{"formula": "HgZn5Te6", "sg": "R3, #146", "case": "neutral Zn-on-Te antisite defect (site 2 of 4), 24-atom host supercell, chemical potentials taken from the elemental phases", "xc": "DFT-r2SCAN", "E_form [eV]": 4.0}
{"formula": "Ba3Hf2MnO9", "sg": "P-3m1, #164", "case": "neutral missing Ba atom (site 2 of 2), 30-atom host supercell, chemical potentials taken from the elemental phases", "xc": "BEEF-vdW", "remark": "doubtful: it includes the strain energy of another functional's geometry", "E_form [eV]": 8.4}
{"formula": "In5N2As2Sb", "sg": "Cm, #8", "case": "neutral missing As atom (site 2 of 2), 30-atom host supercell, chemical potentials taken from the elemental phases", "xc": "DFT (LDA)", "remark": "doubtful: it includes the strain energy of another functional's geometry", "E_form [eV]": 1.0}
{"formula": "Ga4Al4Te3Se5", "sg": "P3m1, #156", "case": "neutral missing Se atom (site 3 of 5), 48-atom host supercell, chemical potentials taken from the elemental phases", "xc": "HSE06+D3(BJ)", "remark": "doubtful: it includes the strain energy of another functional's geometry", "E_form [eV]": 4.4}
{"formula": "Ba2CoReO6", "sg": "Fm-3m", "case": "neutral Co vacancy, 40-atom cell, from the pure elements", "xc": "DFT-PBEsol", "remark": "not the ground state", "E_form [eV]": 0.0}
{"formula": "In5AlAs2Sb4", "sg": "Pm, #6", "case": "neutral Sb-on-In antisite defect (site 3 of 5), 24-atom host supercell, chemical potentials taken from the elemental phases", "xc": "DFT-HSE06", "remark": "doubtful: it includes the strain energy of another functional's geometry", "E_form [eV]": 1.9}
{"formula": "ZrRhCuSi2", "sg": "I-4m2, #119", "case": "neutral missing Cu atom, 25-atom host supercell, chemical potentials taken from the elemental phases", "xc": "DFT-HSE06", "remark": "doubtful: it includes the strain energy of another functional's geometry", "E_form [eV]": 0.8}
{"formula": "HfPd4In3", "sg": "I4/mmm, #139", "case": "neutral missing Pd atom, 32-atom host supercell, chemical potentials taken from the elemental phases", "xc": "DFT-r2SCAN", "E_form [eV]": 1.3}
{"formula": "Ag3SbSe3", "sg": "R-3, #148", "case": "neutral Se-on-Sb antisite defect, 28-atom host supercell, chemical potentials taken from the elemental phases", "xc": "DFT-PBEsol", "E_form [eV]": 1.5}
{"formula": "Na2Pd3O4", "sg": "Immm", "case": "neutral O vacancy, 36-atom cell, from the pure elements", "xc": "MACE-MPA-0+D3(BJ) (machine-learned potential)", "E_form [eV]": 3.2}
{"formula": "Cu2Te", "sg": "C2/m", "case": "neutral Te interstitial, 24-atom cell, Cu-rich", "xc": "PET-OMAD-S (machine-learned potential)", "remark": "doubtful: it includes the strain energy of another functional's geometry", "E_form [eV]": 1.8}
{"formula": "WCrB", "sg": "Pnma, #62", "case": "neutral missing W atom, 24-atom host supercell, chemical potentials taken from the elemental phases", "xc": "DFT-r2SCAN", "E_form [eV]": 3.2}
{"formula": "PtPd2Te3Se3", "case": "neutral Pt-on-Te antisite defect in a sheet, 36-atom host supercell, chemical potentials taken from the elemental phases", "xc": "DFT-HSE06", "E_form [eV]": 1.7}
{"formula": "In7PAs4Sb2", "sg": "R3m", "case": "neutral In-on-As antisite (site 4 of 4), 42-atom cell, from the pure elements", "xc": "MACE-MPA-0 (machine-learned potential)", "E_form [eV]": 1.3}
{"formula": "Cd6HgSe7", "sg": "R3m", "case": "neutral Se vacancy (site 4 of 7), 42-atom cell, from the pure elements", "xc": "PET-MAD-S 1.6 (machine-learned potential)", "E_form [eV]": 3.0}
{"formula": "Sn2Ge3SeTe4", "sg": "Cm, #8", "case": "neutral Ge-on-Te antisite defect (site 4 of 4), 30-atom host supercell, chemical potentials taken from the elemental phases", "xc": "DFT (LDA)", "remark": "doubtful: it includes the strain energy of another functional's geometry", "E_form [eV]": 1.6}
{"formula": "Cu7P", "sg": "Fm-3m, #225", "case": "neutral P-on-Cu antisite defect (next to 10 Cu and 2 P), supercell of 32 atoms, under copper-rich conditions", "xc": "DFT-PBEsol", "E_form [eV]": 0.5}
{"formula": "Ta3NbTi2C6", "sg": "P3m1", "case": "neutral Ti vacancy (site 1 of 2), 48-atom cell, from the pure elements", "xc": "DFT-HSE06", "remark": "doubtful: it includes the strain energy of another functional's geometry", "E_form [eV]": 7.1}
{"formula": "Nb2WSi3C6", "sg": "P3m1", "case": "neutral C vacancy (site 5 of 6), 48-atom cell, from the pure elements", "xc": "MACE-MPA-0 (machine-learned potential)", "E_form [eV]": 0.3}
{"formula": "GaAl3Sb4", "sg": "Pm, #6", "case": "neutral missing Ga atom, 32-atom host supercell, chemical potentials taken from the elemental phases", "xc": "PET-OMat-S (machine-learned potential)", "E_form [eV]": 2.4}
{"formula": "Ru2PtAl3", "sg": "Cmmm, #65", "case": "neutral interstitial N, 24-atom host supercell, chemical potentials taken from the elemental phases", "xc": "DFT-PBEsol", "E_form [eV]": 1.5}
{"formula": "Zn2SSe", "sg": "Cm, #8", "case": "neutral missing Se atom (site 1 of 3), 36-atom host supercell, chemical potentials taken from the elemental phases", "xc": "DFT-r2SCAN", "E_form [eV]": 3.8}
{"formula": "CaMg8Rh4", "sg": "C2/m, #12", "case": "neutral interstitial Rh, 26-atom host supercell, chemical potentials taken from the elemental phases", "xc": "PET-OMat-S (machine-learned potential)", "E_form [eV]": 0.0}
{"formula": "Sc7As2Te2", "sg": "Imm2", "case": "neutral Te vacancy (7-fold site), 33-atom cell, from the pure elements", "xc": "DFT-r2SCAN", "E_form [eV]": 4.0}